Computed values

We ran r²SCAN on InGa3Sb2As2 (space group R3m) (at 8 GPa) and found that its Hill shear modulus is 36.49 GPa, its Hill Young's modulus E_H is 96.80 GPa, its single-crystal elastic constant C11 is 149.2 GPa, its single-crystal elastic constant C12 is 66.34 GPa, its single-crystal elastic constant C13 is 60.29 GPa and its single-crystal elastic constant C33 is 163.5 GPa.
When C12H12Br4CuN2 (space group P-1) (with the lattice vectors of C12H12Cl4CuN2) is calculated with r2SCAN+D3(BJ), the mean distance to the closest neighbouring atom is 1.306 Å and the average distance from the Br site to its 3 nearest neighbors is 2.462 Å.
When Sc4Pt3Zn (space group P4/mmm) ((001) in-plane biaxial strain of -1.6%) is calculated with PET-OMat-S (machine-learned potential), the ΔE vs. the undeformed cell is 4.265 meV per atom and the mean in-plane normal stress in the tension-positive convention is -2.244 GPa.
We ran GGA-PBEsol on Ni3In (space group P63/mmc) ((0001) in-plane biaxial strain of +3%) and found that its lattice strain perpendicular to the (0001) planes is -2.231 %.
We ran Stillinger-Weber (force field) on HgZn4S2Se3 (space group R3m) ((10-10) in-plane biaxial strain of -0.8%) and found that its volume is 22.4 Å³/atom.
When C6H13ClN2 (space group Cmc21) is calculated with rev-vdW-DF2 (remark: doubtful), the reciprocal of the direction-averaged inverse hole effective mass is 6.618 m₀.
When C11b Cr2Al (space group I4/mmm) (+2% uniaxial strain along [100]) is calculated with HSE, the computed bandgap is 0.00 eV.
We ran MACE-MPA-0 (machine-learned potential) on Ag12Sn2BiSb (space group I4/mmm) and found that its volume is 20.2 Å³/atom.